Calculated properties

DFT (LDA) predicts that rutile-structured TiO2 with In-for-Ti and Cl-for-O substitutions (1 and 1, respectively, per 8-f.u. supercell) (most stable of the configurations tested, unstressed, monoclinic Cm, axes as in ideal rutile with a ≤ b) (remark: not checked against measurements) has a cell parameter a of 4.678 Å, a b-axis lattice constant of 4.684 Å, a lattice constant c of 2.999 Å, a V_cell/Z of 32.80 Å3 and a max. cell-angle deviation from 90° of 3.6 degrees.
r2SCAN+rVV10 predicts that zinc blende ZnO with Ca on 33.3% of the cation sites (stress-free, one quasi-random Zn32Ca16O48 cell) (remark: not checked against measurements) has a unit-cell parameter a of 4.732 Å.
DFT-PBEsol predicts that perovskite SrTiO3 with 7 Zr for Ti in 8 formula units (one quasi-random cell, stress-free, space group P-1, pseudocubic axes a ≤ b ≤ c) (remark: not checked against measurements) has a cell parameter a of 4.060 Å, a b-axis lattice constant of 4.067 Å, a lattice constant c of 4.070 Å, a V_cell/Z of 67.20 Å3, an average bond angle at the anions bridging octahedra of 156.6 degrees and a max. cell-angle deviation from 90° of 0.4 degrees.
DFT-r2SCAN gives layered hexagonal (held flat) Al0.67Sc0.33N with Gd on 4.17% of the cation sites (stress-free, one quasi-random Al30Sc16Gd2N48 cell) (remark: not checked against measurements) a unit-cell parameter a of 3.462 Å and a c of 4.354 Å.
DFT (LDA) gives zinc blende GaN co-doped with 12.5% Ca and 12.5% Si on the cation sites (fully relaxed, single Ga36Ca6Si6N48 SQS) (remark: not checked against measurements) a unit-cell parameter a of 4.499 Å.
DFT-PBEsol gives AlN (wurtzite), Mg content 16.7% and Si content 16.7% of cation sites ((0001) film, εxx = εyy = -1%, single SQS cell (Al32Mg8Si8N48)) (remark: not checked against measurements) a unit-cell parameter a of 3.095 Å and a c of 5.025 Å.
r2SCAN+rVV10 gives Y:AlN (layered hexagonal, held planar, 8.33 cat.% Y, full dopant columns along [0001]) (Al44Y4N48 cell at its equilibrium lattice parameters) (remark: not checked against measurements) a unit-cell parameter a of 3.330 Å and a c of 4.314 Å.
DFT (LDA) gives hexagonal wurtzite GaN containing scandium on 50% of cation sites, arranged as whole columns along [0001] (Ga24Sc24N48 cell at its equilibrium lattice parameters) a unit-cell parameter a of 3.348 Å and a c of 5.058 Å.
DFT-PBEsol predicts that hcp cesium has an a-axis lattice constant of 5.368 Å and a lattice constant c of 8.740 Å.
DFT-PBEsol gives cubic NaCl-structured Al0.75Sc0.25N with anion-site O (12.5% of anion sites) compensated by cation-site vacancies (4.17% of cation sites) (fully relaxed, single Al34Sc12N42O6 SQS) (remark: not checked against measurements) a unit-cell parameter a of 4.167 Å.
DFT (LDA) gives Cd-doped polar orthorhombic HfO2 (Pca2₁) with Cd on 6.25% of cation sites and charge-compensating vacancies on 3.12% of O sites (fully relaxed, single Hf30Cd2O62 SQS) (remark: not checked against measurements) a unit-cell parameter a of 5.184 Å, a b lattice parameter of 4.974 Å and a c of 5.037 Å.
DFT-PBEsol predicts that layered h-Al0.67Sc0.33N (constrained flat) doped with 4.17 cat.% Be and with O on 4.17% of the anion sites (fully relaxed, single Al30Sc16Be2N46O2 SQS) (remark: not checked against measurements) has a unit-cell parameter a of 3.427 Å and a c of 4.267 Å.